Simulation summary

When Ti2Co3NiAl10 [Amm2] is calculated with LDA, the electronic DOS in a window of about ±0.4 eV centered on the Fermi energy is 0.468 states/eV per atom.
We ran SOGGA on a neutral V vacancy (site 3 of 7) in V15Co [Cmmm] (32-atom cell) and found that its electronic DOS in a window of about ±0.4 eV centered on the Fermi energy is 1.405 states/eV per atom.
We ran r²SCAN+rVV10 on a neutral Ir vacancy in Y2IrNi [Fm-3m] (32-atom cell) and found that its electronic DOS in a window of about ±0.4 eV centered on the Fermi energy is 0.532 states/eV per atom.
We ran HISS on a phosphorus atom occupying an arsenic lattice site in rock-salt indium(III) arsenide (1 in every 16 substituted) and found that its electronic DOS in a window of about ±0.4 eV centered on the Fermi energy is 0.444 states/eV per atom.